Simulation summary

compound; symmetry; method; remark; result
MgMn3O4; P-43m; r²SCAN+U; -; "magnetization allowing for noncollinear spins 0.00 T; net magnetisation per magnetic atom with non-collinear spins allowed 0.00 μ_B"
MnFeF6 (manganese iron fluoride); No. 147; r²SCAN+U; -; "magnetization allowing for noncollinear spins 0.34 T; net magnetisation per magnetic atom with non-collinear spins allowed 1.73 μ_B"
Nb2V4O9; P31; r²SCAN; -; "magnetization allowing for noncollinear spins 0.00 T; energy of the FM state above the lowest magnetic order (collinear or noncollinear) 243 meV per magnetic atom"
Li4Mn3Sn2O9 (lithium manganese tin oxide); No. 185; r²SCAN+U; -; "magnetization allowing for noncollinear spins 0.00 T; net magnetisation per magnetic atom with non-collinear spins allowed 0.00 μ_B"
PrCu3ScTc3O12; R-3; r²SCAN+U+rVV10; 4f moments left out; "magnetization allowing for noncollinear spins 0.19 T; net magnetisation per magnetic atom with non-collinear spins allowed 0.58 μ_B"
MnFe6In4GaO18; No. 58; r²SCAN+U+rVV10; -; "magnetization allowing for noncollinear spins 0.10 T; energy of the FM state above the lowest magnetic order (collinear or noncollinear) 213 meV per magnetic atom"
Mo4TcO14; P3m1; r²SCAN+U; -; "magnetization allowing for noncollinear spins 0.00 T; net magnetisation per magnetic atom with non-collinear spins allowed 0.00 μ_B"
antiperovskite manganese copper nitride; No. 221; r²SCAN; -; "magnetization allowing for noncollinear spins 1.22 T; energy of the FM state above the lowest magnetic order (collinear or noncollinear) 45 meV per magnetic atom"
intermetallic Mn4OsIr2Ga; No. 119; r²SCAN; -; "magnetization allowing for noncollinear spins 0.00 T; energy of the FM state above the lowest magnetic order (collinear or noncollinear) 240 meV per magnetic atom"
ZnMnO2 (zinc manganese oxide); No. 121; r²SCAN+U; -; "magnetization allowing for noncollinear spins 0.15 T; net magnetisation per magnetic atom with non-collinear spins allowed 0.65 μ_B"
KBa2SrCrTiRu2O12; No. 67; r²SCAN+U; -; "magnetization allowing for noncollinear spins 0.09 T; energy of the FM state above the lowest magnetic order (collinear or noncollinear) 205 meV per magnetic atom"
MnWN2 (manganese tungsten nitride); No. 160; r²SCAN; -; "magnetization allowing for noncollinear spins 0.00 T; net magnetisation per magnetic atom with non-collinear spins allowed 0.00 μ_B"
NaFeCuAsTe; No. 156; r²SCAN; -; "magnetization allowing for noncollinear spins 0.00 T; energy of the FM state above the lowest magnetic order (collinear or noncollinear) 321 meV per magnetic atom"
LaMn2Si2; I4/mmm; LDA; -; "magnetization allowing for noncollinear spins 0.39 T; energy of the FM state above the lowest magnetic order (collinear or noncollinear) 98 meV per magnetic atom"
BaSr2Cu3O6; P6/mmm; r²SCAN+U; -; "magnetization allowing for noncollinear spins 0.00 T; net magnetisation per magnetic atom with non-collinear spins allowed 0.00 μ_B"
BaLaFe3O7 (barium lanthanum iron oxide); No. 35; r²SCAN+U; -; "magnetization allowing for noncollinear spins 0.00 T; net magnetisation per magnetic atom with non-collinear spins allowed 0.00 μ_B"
Ba2Ti5ReO14 (barium titanium rhenium oxide); No. 166; r²SCAN+U; -; "magnetization allowing for noncollinear spins 0.00 T; net magnetisation per magnetic atom with non-collinear spins allowed 0.00 μ_B"
Fe2WO6 (iron tungsten oxide); No. 36; r²SCAN+U; -; "magnetization allowing for noncollinear spins 0.00 T; net magnetisation per magnetic atom with non-collinear spins allowed 0.00 μ_B"
NaFe3Zr2O9 (sodium iron zirconium oxide); No. 165; r²SCAN; -; "magnetization allowing for noncollinear spins 0.00 T; net magnetisation per magnetic atom with non-collinear spins allowed 0.00 μ_B"
FeRu4Si (iron ruthenium silicide); No. 187; LDA; -; "magnetization allowing for noncollinear spins 0.00 T; energy of the FM state above the lowest magnetic order (collinear or noncollinear) 55 meV per magnetic atom"
LaCu3AlTc3O12; No. 11; r²SCAN+U; -; "magnetization allowing for noncollinear spins 0.10 T; net magnetisation per magnetic atom with non-collinear spins allowed 0.30 μ_B"
CaCuO2 (calcium copper oxide); No. 178; r²SCAN+U; -; "magnetization allowing for noncollinear spins 0.00 T; net magnetisation per magnetic atom with non-collinear spins allowed 0.00 μ_B"
Cu3FeGa4O9 (copper iron gallium oxide); No. 187; r²SCAN+U; -; "magnetization allowing for noncollinear spins 0.00 T; net magnetisation per magnetic atom with non-collinear spins allowed 0.00 μ_B"
intermetallic Mn2Ir2Al; No. 139; r²SCAN; -; "magnetization allowing for noncollinear spins 0.00 T; energy of the FM state above the lowest magnetic order (collinear or noncollinear) 352 meV per magnetic atom"
Li2Mn3GeO6; P31m; r²SCAN+U; -; "magnetization allowing for noncollinear spins 0.00 T; net magnetisation per magnetic atom with non-collinear spins allowed 0.00 μ_B"
Fe2MoO6; C2; r²SCAN+U; -; "magnetization allowing for noncollinear spins 0.00 T; net magnetisation per magnetic atom with non-collinear spins allowed 0.00 μ_B"
NaFe3Pt2O9 (sodium iron platinum oxide); No. 167; r²SCAN+U; -; "magnetization allowing for noncollinear spins 0.00 T; net magnetisation per magnetic atom with non-collinear spins allowed 0.00 μ_B"
NaCuMnSe2 (sodium copper manganese selenide); No. 156; r²SCAN; -; "magnetization allowing for noncollinear spins 0.00 T; net magnetisation per magnetic atom with non-collinear spins allowed 0.00 μ_B"
MnHfN2 (manganese hafnium nitride); No. 33; r²SCAN; -; "magnetization allowing for noncollinear spins 0.00 T; net magnetisation per magnetic atom with non-collinear spins allowed 0.00 μ_B"
Fe3GaVO8 (iron gallium vanadium oxide); No. 8; r²SCAN+U; -; "magnetization allowing for noncollinear spins 0.54 T; energy of the FM state above the lowest magnetic order (collinear or noncollinear) 106 meV per magnetic atom"
intermetallic FePd2Al3; No. 164; r²SCAN; -; "magnetization allowing for noncollinear spins 0.00 T; energy of the FM state above the lowest magnetic order (collinear or noncollinear) 77 meV per magnetic atom"
MnFe3Sc4O12 (manganese iron scandium oxide); No. 157; r²SCAN+U; -; "magnetization allowing for noncollinear spins 0.00 T; energy of the FM state above the lowest magnetic order (collinear or noncollinear) 158 meV per magnetic atom"